dissociation of adsorbed CH₃CH(CH₃)OH into adsorbed CH₃C(CH₃)OH and H on Mo(110) by harmonic transition-state theory on rev-vdW-DF2 (remark: this method missed its lab check on barriers) → log10 of the forward rate coefficient in s⁻¹ at 200 °C 5.0, log10 of the forward rate coefficient in s⁻¹ at 300 °C 6.3, log10 of the forward rate coefficient in s⁻¹ at 400 °C 7.3, 300 °C reverse rate constant per site at unit coverages, log10(k/s⁻¹) 3.9, log10 of the reactive sticking coefficient at 300 °C -1.9
F added to a threefold-coordinated Si atom (bonded to three C) near the 4H-SiC(11-20)–SiO₂ interface, 0.8 Å from interface 2, 4H-SiC side by r2SCAN (remark: one site in one model; shallow levels aren't counted; a lower structure may be missing) → charge state of lowest formation energy for EF from Ev to Ec of 4H-SiC 0.00 e
gaseous SnH3(NCO), name: trihydrido(isocyanato)tin by binary-encounter-Bethe (BEB) theory on Hartree-Fock orbitals with an ωB97M-V threshold (remark: not checked against measurements) → maximum total electron-impact ionization cross section 8.67 Å², energy of the electron-impact ionisation cross-section maximum 77 eV
Cu (Fm-3m), cleavage through a sheet of Sb on Cu sites in the (111) plane, 4.52 Sb per nm² or 1 per 4 primitive cells of the plane, neutral cell, cut between atomic planes 2.06 Å apart by r2SCAN+rVV10 on r2SCAN geometries (remark: not checked against measurements) → change in unrelaxed cleavage energy per Sb atom with respect to the pristine crystal -1.56 eV, ideal cleavage strength (rigid separation, estimated at the opening where the r2SCAN stress peaks) 16.8 GPa, peak traction change Δσ_max/σ_max,0 relative to the pure crystal (estimated at the r²SCAN peak opening) -30.3 %